First-principles data

Formula	Symmetry	System	Method	Remark	Result
Ni3GeSe4	I-42m	-	SG4	-	computed electronic band gap 0.0 eV
BeCdSe$_{2}$	Pna2$_{1}$, no. 33	(100) slab, 10.1 Å thick film	r²SCAN	-	E$_{surf}$ 0.4 J m-2
InNbO4	P2/c	Ge substituting for Nb, 1 in 4	BLYP	-	total spin moment per cell 1 Bohr magnetons; maximum spin magnetic moment on a single atom 0.315 Bohr magnetons
Al$_{3}$AsSb$_{2}$	I$\bar{4}$m2, no. 119	(100) slab, 6.4 Å thick film	HISS	doubtful: it includes the strain energy of another functional's geometry	E$_{surf}$ 0.8 J m-2